Simulation summary

formula, space group, functional, B_0 [GPa]
Cu4Sc3Si2, P-62m, DFT (PBEsol), 122
Cu3Ag2Ge, R-3m, DFT (PBEsol), 137